Q: What does r²SCAN+rVV10 give for Cs3Sc2I9 (space group P63/mmc)?
A: The V/N is 42.8 Å3/atom.

Task: estimate the r²SCAN+rVV10 result for Tl$_2$TeI$_6$ (space group P2$_1$/c, no. 14).
Answer: formation energy -0.43 eV atom⁻¹

Q: What does HSE06 give for cubic Li3Bi (space group Fm-3m)?
A: The calculated band gap E$_g$ is 0.81 eV.
Experimentally, it has a band gap of 0.7 eV (thermal gap).

Q: What does r²SCAN+U, at the ground state's structure give for BaCaSiSeS$_3$ (space group Pnma, no. 62)?
A: The estimated energy gap from the Eu²⁺ 5d level to the bottom of the conduction band is 0.66 eV.

Q: What does r2SCAN give for LuCu2InO4 (space group P-3m1)?
A: The magnetization M is 0.00 Bohr magnetons per atom.

Q: What does PBE give for NaCu$_2$Se$_2$ (space group I4/mmm, no. 139)?
A: The V/N is 20.0 Å3/atom.

Q: What does PBE give for the Si–O–Si(O) dimer terminated by H (left) and PH$_2$ (right) at −1% strain?
A: The energy cost of strain and steric crowding is 0.96 eV per dimer.

Task: estimate the r²SCAN result for GaAs (dopant: Be, doping density: 10^19.5/cm³, growth: 900 °C at anion share 1).
Answer: log₁₀ of the hole density in cm⁻³ 19.49, log10 of the compensating charge density in e/cm³ 17.58 and supersaturation of the dopant -0.345 eV